Simulation summary

AgCdGaTe2Se (Cc) by HSE06 → ΔE_mix vs. Cc AgCdGaTe3 and Cc AgCdGaSe3 -1.968 meV per atom